DFT results

tungsten carbide (No. 187), Ga diffusing by the vacancy mechanism, on the W sublattice, in a pair with one W vacancy; RPBE on r²SCAN geometries (remark: the same calculation in r2SCAN missed its lab check); activation energy of diffusion at a fixed vacancy concentration 2.53 eV
Al3 Ru2 (No. 139), Co diffusing by the vacancy mechanism, on the Al sublattice, in a pair with one Al vacancy; DFT-r2SCAN (remark: this method missed its lab check; an upper bound); activation energy of diffusion at a fixed vacancy concentration 0.91 eV